DFT results

BaMg6O(AsO4)4 (space group R-3m); DFT (r2SCAN); magnetic moment per atom: 0.0 μB per atom
Cu16TlB15Se32 (space group I-4, No. 82); r2SCANh; magnetic moment per atom: 0.0 μB per atom
InSe2 (space group C2/m, No. 12); HSE06 with spin-orbit coupling; calculated E_gap: 0.9 eV
Cd5Se4S (space group P3m1), As on S's site; the study of a defect (r2SCAN+rVV10, along one configuration coordinate); FWHM of the defect emission band at 300 K: 0.33 eV; Huang-Rhys factor of the defect: 17.4
HgCd4S5 (space group R3m); hybrid DFT (HSE06); formation energy: -0.7 eV/atom
RhFe8Mn7La8Ca8O48 (space group P1, No. 1); r2SCAN+U; magnetic moment per atom: 0.8 μB per atom
BeIr5Sc2B2(3 1 1) surface (space group P4/mbm, No. 127); DFT (r2SCAN); E_surf: 2.5 J/m2
ordered W0.5Mo0.5Si2(1 0 2) surface (space group P4/mmm, No. 123); DFT (r2SCAN); E_surf: 2.5 J/m2
Ga3Dy(2 1 1) surface (space group Pm-3m, No. 221); RPBE; RPBE-calculated nitrogen adsorption energy ΔE_N*: 0.02 eV
Li2GeOS2 (space group Cmc21); DFT (r2SCAN); shear modulus: 20 GPa; tensile modulus: 51 GPa
hexagonal TiZnO3; hybrid DFT (HSE06); calculated minimum direct band gap: 4.79 eV; vs measured: band gap 3.1 eV
GeSb2Se4 (space group R3m, No. 160); HSE06+D3; calculated E_gap: 0.3 eV